* NiZr2Ge2 in C2/m, (010) slab, slab thickness = 7.9 Å: DFT-LDA (remark: doubtful: it includes the strain energy of another functional's geometry) γ_surf 2.4 J/m^2